[PET-MAD-S 1.6 (machine-learned potential)] Nb6CN2 (P312): elastic constant C44 = 92.45 GPa
[PET-MAD-S 1.6 (machine-learned potential)] Bi2TiWO8 (C2): bulk modulus = 112 GPa
[HSE06@PBE] AlIn2P2As (P3m1): theoretical band gap = 1.51 eV
[MACE-MPA-0 (machine-learned potential)] ordered In0.5AlGa0.5Se3 (R3): lowest optical phonon at the zone centre (negative if imaginary) = 56.21 cm⁻¹
[MACE-MPA-0 (machine-learned potential)] Ir2GeSi2 (I4/mmm): energy of formation = -0.35 eV/atom
[DFT (PBE)] AuCoMoTi (P4mm), +0.8% biaxial strain in the (001) plane: lattice constant a = 3.192 Å, lattice constant c = 5.934 Å, density = 10.98 g/cm³, mean distance to the nearest neighbour = 2.633 Å, shortest distance from Au to its first shell of neighbours = 2.735 Å, longest distance from Au to its first shell of neighbours = 3.192 Å
[MACE-MPA-0 (machine-learned potential)] ordered Mg0.5Zn0.5Te (R3m): shear modulus (Hill average) = 15.92 GPa, Young's modulus (Hill average) = 42.20 GPa, elastic constant C11 = 65.31 GPa, elastic constant C12 = 29.19 GPa, elastic constant C13 = 24.92 GPa, elastic constant C33 = 74.51 GPa
[optB88-vdW] ScN (P63/mmc), +1.5% biaxial strain in the (0001) plane, other dimensions held: mean electron mass = 0.38 m_e
[DFT (PBEsol)] Tl2TeCl6 (Fm-3m), at 1 GPa: theoretical smallest direct gap = 2.488 eV
[mBJ] ScGaAl2N4 (Pm): mean electron mass = 0.37 m_e
[DFT (PBE)] K2NaCl3 (P-3m1), P3m1 order with 17% unlike pairs: density = 1.974 g/cm³, mean distance to the nearest neighbour = 3.062 Å, lattice constant a = 4.339 Å, lattice constant c = 21.42 Å
[PBE+D3] Cd2CaSb2 (P-3m1): lowest optical phonon at the zone centre (negative if imaginary) = 52.12 cm⁻¹
[vdW-DF2] PbHfSrBaO6 (Pmm2), on the lattice of BaSrHfTiO6: hole mass (harmonic mean over directions) = 1.233 m_e
[DFT (PBE)] MoPt2-type Pt2V: lowest optical phonon at the zone centre (negative if imaginary) = 98.39 cm⁻¹
[DFT-LDA] ordered W0.5Mo0.5O3 (Pm), -1% biaxial strain in the (001) plane (remark: doubtful): mean electron mass = 0.54 m_e
[DFT (PBE)] WNi (P4/mmm): density of states within about 0.2 eV of the Fermi level = 0.960 states/eV per atom